First-principles data

optB88-vdW//r2SCAN+rVV10 run on OH-terminated amorphous HfO2 (6.7 OH nm⁻²), tris(cyclopentadienyl)lanthanum adsorbed on a full inhibitor layer of (dimethylamino)trimethylsilane (bound by SiMe3(NMe2) + H* → SiC3H9* + C2H7N; 2.5 per nm²), less one molecule per cell,, 1.19 nm² surface unit cell (remark: not checked against measurements; one patch of a glass that a learned potential made) finished: E_ads of the molecule (negative = bound) = -1.52 eV
r2SCAN+rVV10 run on methylated a-SiO2 (SiOCH model) with 2.8 Si-CH3 and 1.4 OH per nm², dicarbonyl(cyclopentadienyl)cobalt adsorbed on a full inhibitor layer of acetic acid (bound by AcOH + OH* → C2H3O2* + H2O; 0.7 per nm²), 1.45 nm² surface unit cell (remark: not checked against measurements; one patch of a glass that a learned potential made; the slab may have a lower form) finished: E_ads of the molecule (negative = bound) = -0.73 eV
optB88-vdW//r2SCAN+rVV10 run on bare TiN(100) surface, MoCl5 adsorbed on a full inhibitor layer of 1,2-ethanedithiol (bound by ethanedithiol → C2H5S2* + ½ H2; 3.4 per nm²), 1.78 nm² surface unit cell (remark: not checked against measurements; it binds more strongly between the inhibitors; its electronic state is in doubt; the adsorbed precursor is ionized, so this holds only at about one per cell; the reference layer relaxed to a lower form) finished: E_ads of the molecule (negative = bound) = -1.74 eV
HSE06-D3(BJ)//r2SCAN+rVV10 run on Si0.5Ge0.5(100) with Si–Ge dimers each carrying OH on the Si and H on the Ge, the OH alternating sides along the row, tetrakis(dimethylamido)hafnium adsorbed, 1.22 nm² surface unit cell (remark: not checked against measurements; one random arrangement of the alloy) finished: E_ads of the molecule (negative = bound) = -1.15 eV